Compound & Symmetry & Functional & Result \\
\hline
manganese indium aluminum selenide (MnInAlSe$_{4}$) & I-4 & r²SCAN+rVV10 shifted to the HSE06 gap & long-wavelength index of refraction 2.43; electronic part of the relative permittivity (ε$_{el}$) 5.91; index of refraction n for 589 nm light 2.61; Δn(λ → ∞) 0.011; birefringence Δn at 589 nm 0.020; direct absorption onset at α = 1 μm⁻¹ 2.67 eV \\
Rb2VS3 & Cmcm & r²SCAN+rVV10 & m$_{e}$* 2.80 m0 \\